{"compound": "am-InGaZnO₄", "system": "O atom (bonded to 2 In, 1 Ga and 1 Zn at 1.91 to 2.60 Å), defect-free, quenched sample 7", "method": "r²SCAN with semicore states", "remark": "such values missed their lab check; a learned potential made the glass", "quadrupole coupling C_Q of ¹⁷O [MHz]": -1.94}